{"formula": "rocksalt MgO", "case": "arsenic at an interstitial site (As_i), q = -1, defect density 1×10²⁰ cm⁻³, without phonon-carrier scattering", "xc": "PBEsol (partly with r²SCAN force constants) + T-matrix and Boltzmann transport", "remark": "the same calculation in r2SCAN missed its lab check on dopants that give free carriers; the defect's scattering is probably a little low", "average rate of phonon scattering by defects at 2 THz [ns⁻¹]": 32, "average rate of phonon scattering by defects at 3 THz [ns⁻¹]": 450, "average rate of phonon scattering by defects at 4 THz [ns⁻¹]": 740, "average rate of phonon scattering by defects at 6 THz [ns⁻¹]": 320, "average rate of phonon scattering by defects at 8 THz [ns⁻¹]": 250, "average rate of phonon scattering by defects at 12 THz [ns⁻¹]": 350}